{"formula": "LiCu2Zn", "sg": "P4/mmm", "xc": "PBE", "crystal density [g/cc]": 6.516, "avg. NN distance r_NN [Å]": 2.614, "a-axis length [Å]": 3.720, "c-axis lattice parameter [Å]": 3.672, "mean bond length between the Li site and its 12 nearest neighbours [Å]": 2.619}